Simulation summary

crystal; symmetry; case; theory; remark; result
rhombohedral InGeS3; R-3; -; HSE; -; computed band gap 2.2 eV
orthorhombic FeCo3Ge; Cmcm; -; r2SCAN+DMFT at 600 K with a fixed double counting; -; "daylight transmittance of a metal's 10 nm film by DMFT 25 %; paramagnet's gap in DMFT's optics 0.0 eV; weight of the conductivity under 0.5 eV by DMFT, as a share of the bands' 61 %; absorption coefficient at 5000 nm by DMFT 25.8 per μm; reflectance at 5000 nm by DMFT 82 %; solar absorptance of a flat surface by DMFT 39 %"
monoclinic Fe4AlGe; C2/m; wavelength: 633, thickness: 10; r2SCAN, for the best-conducting or the mean polarisation; above a zero of ε1 at 1.70 eV that is too damped to count; energy of the lowest plasmon for the best-conducting or the mean polarisation 19.78 eV
tetragonal MgAg6Sn; P4/mmm; -; r²SCAN; -; computed band gap 0.0 eV
cubic Zr4ON3; Pm-3m; element: N, hole: whole; r²SCAN; -; distance of the first peak above the first inflection 2.5 eV
rhombohedral CeNi(BO3)2; R-3; -; Boltzmann equation in r2SCAN+U; -; "share of the lattice thermal conductivity that is tunnelling between modes at 300 K by the Boltzmann equation in r2SCAN+U 6.04 %; mean width of the phonons, as a share of their frequency, at 300 K by the Boltzmann equation in r2SCAN+U 2.35 %"
Rb2HgSnTe4; I-42m; -; Boltzmann equation in r2SCAN; -; "share of the lattice thermal conductivity that is tunnelling between modes at 300 K by the Boltzmann equation in r2SCAN 14.25 %; ratio of the lattice thermal conductivity in r2SCAN at 300 K in the best direction to that in the worst 2.13; lattice thermal conductivity in r2SCAN at 300 K in the worst direction 0.39 W/(m K); mean width of the phonons, as a share of their frequency, in r2SCAN at 300 K 4.7 %; mean lattice thermal conductivity at 300 K by the Boltzmann equation in r2SCAN 0.54 W/(m K)"
monoclinic Sc8RuAg2; C2/m; -; r²SCAN; -; "density 4.76 g/cm³; energy above competing phases 23 meV/atom; cohesive energy 4.28 eV/atom; states at Fermi level 0.36 per eV per atom"
hexagonal Zr5CSb3; P6_3/mcm; -; r²SCAN; -; "shear modulus 67 GPa; Young's modulus 171 GPa"
tetragonal Ca4ZnO5; I4/m; (130) surface plane; r²SCAN; -; surface energy 0.7 J/m²
monoclinic AgZn(SeO4)2; C2/m; -; derived from displacements and Berry phases for the dielectric response (r2SCAN); -; lowest polar vibration 97 cm⁻¹
orthorhombic AgZnGaSe3; C222_1; (201) surface plane; r²SCAN; -; surface energy 0.4 J/m²
CuGePS; R3m; -; r²SCAN; -; "density 4.42 g/cm³; energy above competing phases -13 meV/atom; cohesive energy 3.82 eV/atom; states at Fermi level 0.02 per eV per atom"
Mg5In2; Ibam; -; phonons alone in r2SCAN, at 300 K; -; mean free path of electrons at 300 K in r2SCAN 10.9 nm
trigonal Y2Rh3In; P-3m1; -; r²SCAN; -; volume 19 Å³ per atom
monoclinic AgAuO2; P2_1/c; -; r²SCAN; -; bulk modulus 79 GPa
orthorhombic YGaN2; Pmc2_1; -; HSE; -; computed band gap 2.3 eV
Ti3SiO8; P-43m; -; r²SCAN; -; electronic permittivity by r2SCAN 6.81
Bi2SiO5; Cmc21; -; r2SCAN+rVV10; -; volume 14 Å³ per atom
cubic NaLiMgGe; F-43m; -; r2SCAN+rVV10; -; volume 18 Å³ per atom
tetragonal AgPN2; I-42d; temperature: 900, bands: hse06, carriers: holes, doping: 19; AMSET without the carriers' screening of phonons (r2SCAN's bands fitted to HSE06's, with spin-orbit coupling); -; "mobility of holes at 900 K by AMSET 2 cm²/(V s); mobility of holes at 900 K by AMSET along the second-best axis 2 cm²/(V s); share of polar phonons in the pure crystal's scattering of holes at 900 K 98 %; rate at which polar phonons scatter holes in the pure crystal at 900 K 331.4 per ps; mobility with 10¹⁹ holes per cm³ at 900 K by AMSET 2 cm²/(V s); conductivity with 10¹⁹ holes per cm³ at 900 K by AMSET 3 S/cm"
Sr2CuMnO3S; P4/nmm; -; r²SCAN; -; energy of formation -2.2 eV per atom
orthorhombic CaNiGe2; Cmcm; -; r²SCAN; -; net moment 0.0 μB per atom
hexagonal NaPt3Ga2; P6/mmm; (30-31) surface plane; r²SCAN; -; surface energy 1.2 J/m²